Computed values

Formula; Symmetry; Theory; Remark; Energy of mixing from InGa2P3 and InAl2P3 in the C2/m structure [meV/atom]
In2AlGa3P6; No. 8; HSE06 hybrid DFT; doubtful: it includes the strain energy of another functional's geometry; -1.382
InAlGaP3; No. 8; GFN1-xTB (tight binding); -; -31.11